First-principles data

rev-vdW-DF2 gives substitutional Ir at the Ni site 3.3 Å below the Ni/Si-terminated NiSi(010) surface (indexed with b < a < c) an Ir height above the topmost atoms of the clean surface of -3.30 Å, a distance of Ir from the ideal lattice position of 0.04 Å, a distance between Ir and the closest Si atom of 2.35 Å, a distance between Ir and the closest Ni atom of 2.69 Å, a Bader charge of the iridium atom of -1.59 e and a maximum relaxation distance of any host atom of 0.12 Å.